{"compound": "Si dangling bond (backed by three N) with P in place of the Si near the interface of Si3N4 on the polar faces of GaN", "system": "1.0 Å into amorphous Si3N4 from interface 2 (N face, (000-1), of GaN)", "method": "HSE06 hybrid DFT", "remark": "one site in one model; a metastable level; this method missed its lab check", "+1/0 trap level above the GaN valence band edge [eV]": 1.40}
{"compound": "O vacancy near the interface of SiO2 on polar GaN surfaces", "system": "depth 0.7 Å in a-SiO2 from interface 1 with the Ga face (0001) of GaN, site with 2 Ga and 1 Si neighbours", "method": "HSE06 hybrid DFT", "remark": "one site in one model; one charge is only metastable; includes a wider rearrangement of the stack; this method missed its lab check", "-1/-2 trap level above the GaN valence band edge [eV]": 3.87, "CTL (-1/-2) depth below the GaN CBM [eV]": -0.66, "thermodynamic transition level ε(-1/-2) relative to the valence band maximum of amorphous SiO2 [eV]": 4.91, "separation between the amorphous SiO2 conduction-band edge and the -1/-2 trap level, EC − Et [eV]": 2.56}
{"compound": "an O vacancy near the interface of Al2O3 on GaN(0001)", "system": "3.1 Å into the amorphous Al2O3 from interface 1, the Ga face, (0001), of GaN against Al2O3, at a site bonded to 3 Al", "method": "HISS", "remark": "one site in one model; a metastable level in HSE06; not converged with the cell's size; a lower structure may be missing; the same calculation in HSE06 missed its lab check", "+2/+1 trap level above the GaN valence band edge [eV]": 3.31}
{"compound": "N vacancy near the interface of pseudomorphic Al0.25Ga0.75N on GaN(0001)", "system": "6.2 Å into GaN from interface 2, N-polarity (000-1) face of GaN touching Al0.25Ga0.75N, 4 bonds to Ga", "method": "HSE06 hybrid DFT", "remark": "one site in one model; a metastable level; this method missed its lab check", "+3/+2 trap level above the GaN valence band edge [eV]": 0.49, "CTL (+3/+2) depth below the GaN CBM [eV]": 2.72, "+3/+2 trap level above the Al0.25Ga0.75N valence band edge [eV]": 0.65, "CTL (+3/+2) depth below the Al0.25Ga0.75N CBM [eV]": 3.06, "+2/+1 trap level above the GaN valence band edge [eV]": 0.40, "CTL (+2/+1) depth below the GaN CBM [eV]": 2.81}